DFT results

DFT-PBEsol predicts that monoclinic AlTi [C2/m] has a DOS within ~0.4 eV of EF of 0.666 states/eV per atom.